Simulation summary

MnN (I4/m), (110) surface, 15.8 Å film
functional: DFT-r2SCAN
work function: 5.36 eV

orthorhombic AlCuTi (Amm2), neutral copper antisite on the titanium site (next to 5 Al, 7 Cu and 4 Ti), 36-atom host supercell, chemical potentials taken from the elemental phases
functional: r²SCAN+D3(BJ)-ATM
defect formation energy: 1.26 eV